First-principles data

Task: estimate the PBE+D3(BJ) result for a sheet of ZrNBr (Pmmn) (1 layer).
Answer: cleavage energy 0.25 J m⁻²

Q: What does r²SCAN+rVV10 give for a sheet of SiSSe (P3m1) (layer count 2) (remark: doubtful)?
A: The IP is 5.68 eV.